At the AM05 level, AgAl5S8 (silver aluminum sulfide) (F-43m) shows an enthalpy of formation of -0.94 eV per atom.
At the PBE+D3(BJ) level, copper zinc germanium selenide (I-4) (remark: doubtful: it includes the strain energy of another functional's geometry) shows an enthalpy of formation of -0.31 eV per atom.
At the DFT-PBEsol level, HfSi2N4 (P2_1/m) shows an enthalpy of formation of -1.22 eV per atom.
According to DFT (LDA), HfZrN2 (hafnium zirconium nitride) (P-6m2) has an enthalpy of formation of -2.37 eV per atom.
According to PBE+D3(BJ), Nb2W2S7Se (Pm) has an enthalpy of formation of -1.00 eV per atom.
According to DFT (LDA), SnSi2CGe2 (P3m1) (remark: doubtful: it includes the strain energy of another functional's geometry) has an enthalpy of formation of 0.31 eV per atom.
At the DFT-PBE level, intermetallic Fe4CoNi2 (R-3m) shows an enthalpy of formation of 0.02 eV per atom.
At the r2SCAN+rVV10 level, SnCdO2 (tin cadmium oxide) (P4mm) shows an enthalpy of formation of -1.16 eV per atom.
According to PET-OMAD-S (machine-learned potential), zinc germanium nitride (R3m) has an enthalpy of formation of -0.16 eV per atom.
According to DFT-PBE, PbRuO3S (Amm2) (remark: doubtful: it includes the strain energy of another functional's geometry) has an enthalpy of formation of -0.59 eV per atom.
At the SevenNet-0 (machine-learned potential) level, intermetallic TaCo2 (Fd-3m) shows an enthalpy of formation of -0.25 eV per atom.
According to PET-OMAD-S (machine-learned potential), Hf2SeTe3 (P3m1) (remark: doubtful: it includes the strain energy of another functional's geometry) has an enthalpy of formation of -0.83 eV per atom.
According to PET-MAD-S 1.6 (machine-learned potential), Cs2RbAgF6 (cesium rubidium silver fluoride) (Fm-3m) has an enthalpy of formation of -2.31 eV per atom.
According to DFT-PBEsol, VZn2Ge (P4/mmm) has an enthalpy of formation of -0.03 eV per atom.
At the DFT-PBEsol level, MgCd4Te5 (magnesium cadmium telluride) (I-4m2) shows an enthalpy of formation of -0.47 eV per atom.
At the DFT (LDA) level, intermetallic AuCuSn2 (P-6m2) (remark: doubtful: it includes the strain energy of another functional's geometry) shows an enthalpy of formation of -0.11 eV per atom.
According to AM05, PbSi5Ge6 (Cm) (remark: doubtful: it includes the strain energy of another functional's geometry) has an enthalpy of formation of 0.10 eV per atom.
According to SevenNet-l3i5 (machine-learned potential), VCoB2 (vanadium cobalt boride) (I-4m2) has an enthalpy of formation of -0.64 eV per atom.
According to LAK, KEuHfNbO6 (F-43m) (remark: doubtful: it includes the strain energy of another functional's geometry) has an enthalpy of formation of -3.23 eV per atom.
At the DFT (LDA) level, Pb3SSe2 (Immm) (remark: doubtful: it includes the strain energy of another functional's geometry) shows an enthalpy of formation of -0.55 eV per atom.
At the TPSS level, SrCaRu2O6 (strontium calcium ruthenium oxide) (Amm2) (remark: doubtful: it includes the strain energy of another functional's geometry) shows an enthalpy of formation of -1.81 eV per atom.
At the DFT (r2SCAN) level, hP12-tungsten diboride (P6_3/mmc) (remark: doubtful: it includes the strain energy of another functional's geometry) shows an enthalpy of formation of -0.33 eV per atom.
At the MACE-MPA-0 (machine-learned potential) level, InAlN2 (indium aluminum nitride) (P3m1) shows an enthalpy of formation of -0.60 eV per atom.
At the DFT (LDA) level, K2Pb2CS (P3m1) shows an enthalpy of formation of 0.20 eV per atom.
According to MACE-MPA-0 (machine-learned potential), NbReS3Te (P3m1) (remark: doubtful: it includes the strain energy of another functional's geometry) has an enthalpy of formation of -0.44 eV per atom.
According to DFT (LDA), Ge2In2O5 (P-3m1) (remark: doubtful: it includes the strain energy of another functional's geometry) has an enthalpy of formation of -1.23 eV per atom.
According to MACE-MPA-0+D3(BJ) (machine-learned potential), KLaHf2O6 (potassium lanthanum hafnium oxide) (Pmm2) has an enthalpy of formation of -3.54 eV per atom.
According to DFT (LDA), Ga2AlP3 (gallium aluminum phosphide) (Cm) (Cm-type order, 39% pairs of dissimilar atoms) has an enthalpy of formation of -0.47 eV per atom.
According to TPSS, SrCaHf2O6 (strontium calcium hafnium oxide) (P4/mmm) (remark: doubtful: it includes the strain energy of another functional's geometry) has an enthalpy of formation of -3.37 eV per atom.
At the r2SCAN+D3(BJ) level, Cu3PAs (Pmm2) (remark: doubtful: it includes the strain energy of another functional's geometry) shows an enthalpy of formation of 0.07 eV per atom.
According to LAK, CoPt (Pm-3m) (remark: doubtful: it includes the strain energy of another functional's geometry) has an enthalpy of formation of -0.12 eV per atom. Experiment gives CoPt (P4/mmm) a formation enthalpy of -26.8 kJ/mol (ordered).
At the DFT-PBE level, RbAuC2N2 (R-3) shows an enthalpy of formation of -0.16 eV per atom.